Formula; Space group; System; experimental value; Functional; Remark; Result
tetragonal B2NP; P-4m2, no. 115; -; -; DFT-HSE06; -; computed band-gap energy 1.34 eV
MoSe2; -; sheet; -; DFT-HSE06; -; computed minimum direct band gap 2.104 eV
orthorhombic NbTiSi2; Pmmm, no. 47; -; -; PET-OMat-S (machine-learned potential); -; "VRH shear modulus G 63.76 GPa; isotropic Young's modulus in the Voigt–Reuss–Hill (VRH) scheme 167.2 GPa; Hill-averaged Poisson ratio 0.311; isotropic aggregate V_P 6.617 km/s; transverse elastic wave velocity in the polycrystal 3.464 km/s; elastic-constant Debye temperature T_D 463.8 K"
trigonal Hg4SSe2Te; P3m1, no. 156; at the lattice parameters of Cd4SSe2Te; -; SevenNet-0 (machine-learned potential); without LO-TO splitting; maximum zone-center phonon frequency (no LO-TO splitting) 245 cm^-1
rhombohedral ScInN2; R-3m, no. 166; -; -; DFT-PBE; -; "crystallographic density D_x 6.347 g/cc; nearest-neighbor distance averaged over all atoms 2.288 Å"
IrO2; P42/mnm; -; a = 4.49, c = 3.14 Å (rutile), density 11.7 g/cm³ (tetragonal, 298 K); DFT-PBEsol; -; "lattice constant a 4.485 Å; unit cell dimension c 3.165 Å; crystallographic density D_x 11.70 g/cc; nearest-neighbor distance averaged over all atoms 1.959 Å; smallest first-neighbour distance of iridium 1.959 Å; maximum first-shell Ir–neighbour separation r_max 1.993 Å"
cubic MoCo2; Fd-3m, no. 227; -; -; DFT-PBEsol; -; frequency of the lowest Γ-point optical mode (negative values denote imaginary frequencies) 31.56 cm^-1
full-Heusler Ru2TiSn; -; -; -; DFT-PBEsol; -; "crystallographic density D_x 10.16 g/cc; nearest-neighbor distance averaged over all atoms 2.694 Å; lattice constant a 6.222 Å; average Ti-site bond length (8 nearest neighbors) 2.694 Å"
rhombohedral CsLuCl4; R-3m, no. 166; -; -; SevenNet-l3i5 (machine-learned potential); -; volume 31.8 Å^3/atom
monoclinic PtPdGeSi; P2_1/m, no. 11; -; -; DFT-PBE; -; "smallest first-neighbour distance of germanium 2.549 Å; maximum first-shell Ge–neighbour separation r_max 2.965 Å"
Sr2ScNbO6; I4/m; +3% uniaxial strain along [100], other dimensions held; -; DFT-r2SCAN; -; "nearest-neighbor distance averaged over all atoms 2.136 Å; smallest first-neighbour distance of strontium 2.640 Å; maximum first-shell Sr–neighbour separation r_max 2.923 Å"
hexagonal CeYCo6B4; P6/mmm, no. 191; +3% (0001) biaxial strain; -; DFT-r2SCAN; -; "electronic DOS in a window of about ±0.4 eV centered on the Fermi energy 0.621 states/eV per atom; mean biaxial stress (tension positive) 9.522 GPa"
YInAlN3; Imm2; at 4 GPa; -; DFT-PBEsol; -; volume 11.6 Å^3/atom
InGaNSb; R3m; +1.6% biaxial strain in the (0001) plane; -; MACE-MPA-0 (machine-learned potential); -; volume 22.7 Å^3/atom
hexagonal LuH3O3; P6_3, no. 173; -; -; DFT-PBEsol; without LO-TO splitting; maximum zone-center phonon frequency (no LO-TO splitting) 3606 cm^-1
hexagonal Ga3NO3; P6_3/m, no. 176; (0001) plane strained biaxially by +1%, remaining dimensions unchanged; -; GFN1-xTB (tight binding); -; "E_strained − E_unstrained 1.981 meV/atom; mean biaxial stress (tension positive) 2.198 GPa"
Al2SeS; -; 2D slab, +1% in-plane biaxial strain; -; WC; -; computed minimum direct band gap 2.602 eV
monoclinic MgZn6O7; C2/m, no. 12; -2.4% [010] uniaxial strain; -; MACE-MPA-0+D3(BJ) (machine-learned potential); -; volume 9.8 Å^3/atom
monoclinic Hg4S3Se; Pm, no. 6; -; -; DFT-PBEsol; -; volume 26.5 Å^3/atom
Mo3Cr3Ga2; R32; -; -; PET-OMat-S (machine-learned potential); -; formation energy per atom -0.02 eV per atom
trigonal ScGaN2; P3m1, no. 156; -; -; DFT-PBEsol; -; computed band-gap energy 2.40 eV
monoclinic SnC3O8; C2/m, no. 12; -; -; DFT-PBE; -; frequency of the lowest Γ-point optical mode (negative values denote imaginary frequencies) -849.5 cm^-1
L12-ordered Cu3Ag; -; (001) plane strained biaxially by +2%, remaining dimensions unchanged; -; TPSS; doubtful; average Fermi velocity 8.603 10⁵ m/s
ZnWO4; P2/c; -2% biaxial strain in the (100) plane; -; DFT-PBE; doubtful; hole conductivity effective mass (directional harmonic mean) 2.019 m₀